MACE-MPA-0 (machine-learned potential) run on IrPd2Te6 in P-31m, (10-10) surface, 12.3 Å film finished: specific surface energy = 0.47 J/m2
SevenNet-0 (machine-learned potential) run on Hf₂IrPd (001) in C2/m, film thickness 19.9 Å finished: specific surface energy = 1.51 J/m2
DFT (PBEsol) run on Zn₂Al₃ (0001) in P3̄m1, film thickness 11.5 Å finished: specific surface energy = 0.79 J/m2
SevenNet-l3i5 (machine-learned potential) run on wolframite-type GaTaO4 in P2/c, (001) surface, 9.9 Å film finished: specific surface energy = 1.27 J/m2
r2SCAN meta-GGA run on MoSi2-type OsAl₂ (001), film thickness 16.6 Å finished: specific surface energy = 2.14 J/m2
DFT (PBEsol) run on ScNiGa₂ (001) in Cmcm, film thickness 6.4 Å finished: specific surface energy = 1.90 J/m2
DFT (PBEsol) run on UCrO₄ (001) in P2₁/c, film thickness 5.3 Å finished: specific surface energy = 1.03 J/m2
DFT (PBEsol) run on BeZnGe2As4 in I-42m, (100) surface, 13.8 Å film finished: specific surface energy = 0.98 J/m2
r²SCAN+rVV10 run on YCuSb₂ (100) in P4/nmm, film thickness 10.6 Å (remark: doubtful: it includes the strain energy of another functional's geometry) finished: specific surface energy = 0.99 J/m2
PET-MAD-S 1.6 (machine-learned potential) run on Ir3Pt in R-3m, (11-20) surface, 6.8 Å film finished: specific surface energy = 2.62 J/m2
LDA (VWN) run on Sc₃Ir₂Ni (101) in P4/mmm, film thickness 12.0 Å (remark: doubtful: it includes the strain energy of another functional's geometry) finished: specific surface energy = 2.32 J/m2
HSE06 hybrid DFT run on Rh₃Pt (0001) in P6₃/mmc, film thickness 8.8 Å (remark: doubtful: it includes the strain energy of another functional's geometry) finished: specific surface energy = 1.91 J/m2
r2SCAN meta-GGA run on Pt₅Ge (110) in C2/m, film thickness 4.5 Å finished: specific surface energy = 1.55 J/m2
DFT (PBEsol) run on fergusonite LuNbO₄ (010), film thickness 5.4 Å finished: specific surface energy = 1.33 J/m2
HSE06 hybrid DFT run on Ag₄Al₅ (100) in I4/mmm, film thickness 12.8 Å (remark: doubtful: it includes the strain energy of another functional's geometry) finished: specific surface energy = 0.77 J/m2
r²SCAN+SOC run on Pb₂CdS₃ (001) in Cmcm, film thickness 5.8 Å (remark: doubtful: it includes the strain energy of another functional's geometry) finished: specific surface energy = 0.13 J/m2
DFT-LDA run on ZrRhCuSi₂ (100) in I4̄m2, film thickness 7.5 Å (remark: doubtful: it includes the strain energy of another functional's geometry) finished: specific surface energy = 2.40 J/m2
MS-B86bl run on mitrofanovite Pt₃Te₄ (112̄0) in R3̄m, film thickness 4.0 Å (remark: doubtful: it includes the strain energy of another functional's geometry) finished: specific surface energy = 0.66 J/m2
PET-OMAD-S (machine-learned potential) run on MgTaRh₂ (100) in I4/mmm, film thickness 4.2 Å finished: specific surface energy = 1.70 J/m2
MS1 run on SrScAgSSe₂ (110) in Cmcm, film thickness 11.5 Å (remark: doubtful: it includes the strain energy of another functional's geometry) finished: specific surface energy = 0.55 J/m2
r2SCAN meta-GGA run on LaGa₄Al (110) in Cmcm, film thickness 12.9 Å finished: specific surface energy = 0.66 J/m2
MACE-MPA-0 (machine-learned potential) run on AgCrTe₂ (112̄0) in R3̄m, film thickness 7.9 Å finished: specific surface energy = 0.38 J/m2
r2SCAN meta-GGA run on CoAuCu₄Sn₆ (101̄0) in P3̄m1, film thickness 10.6 Å finished: specific surface energy = 0.92 J/m2
PET-OMat-S (machine-learned potential) run on Ti₂NbPd (110) in P4/mmm, film thickness 11.2 Å finished: specific surface energy = 1.75 J/m2
BEEF-vdW run on Ti₃W₃Al₂ (101̄0) in R32, film thickness 10.2 Å (remark: doubtful: it includes the strain energy of another functional's geometry) finished: specific surface energy = 2.32 J/m2
optPBE-vdW run on Pd2AuSn4 in R-3m, (10-11) surface, 3.7 Å film (remark: doubtful: it includes the strain energy of another functional's geometry) finished: specific surface energy = 0.72 J/m2
r2SCAN meta-GGA run on Lu5Ir2 in C2/c, (001) surface, 10.4 Å film finished: specific surface energy = 1.42 J/m2
HSE06 hybrid DFT run on ordered K₀.₅Na₀.₅TlO (010) in Cm, film thickness 3.5 Å finished: specific surface energy = 0.24 J/m2
vdW-DF-C09 run on ordered Ta₀.₅Nb₀.₅W₀.₅Mo₀.₅ (110) in P4mm, film thickness 11.3 Å (remark: doubtful: it includes the strain energy of another functional's geometry) finished: specific surface energy = 3.28 J/m2
HSE06 hybrid DFT run on Ca₆Pd₅Ag (010) in Cmmm, film thickness 14.9 Å (remark: doubtful: it includes the strain energy of another functional's geometry) finished: specific surface energy = 0.70 J/m2
DFT (PBEsol) run on LaIrNi₂ (112̄0) in R3m, film thickness 6.3 Å finished: specific surface energy = 1.80 J/m2
HSE06 hybrid DFT run on YGe (100) in Pnma, film thickness 11.8 Å (remark: doubtful: it includes the strain energy of another functional's geometry) finished: specific surface energy = 1.63 J/m2